DFT results

r²SCAN-D4//ωB97X-D3(BJ) run on dissociative ionization of gaseous SiF(OSiH3) into Si(OSiH3) + F⁺ + 2 e⁻ by electron impact (remark: not checked against measurements) finished: 0 K thermochemical limit for the reaction = 23.98 eV
r²SCAN-D4//ωB97X-D3(BJ) run on gas-phase ion-pair formation e⁻ + TiCl3(OMe) → TiCl3⁻ + OCH3⁺ (rearranged) + e⁻ (remark: not checked against measurements) finished: 0 K thermochemical limit for the reaction = 9.76 eV